{"formula": "ScSbO4", "sg": "I41md", "xc": "r²SCAN+rVV10", "atomic volume [Å3/atom]": 11.8}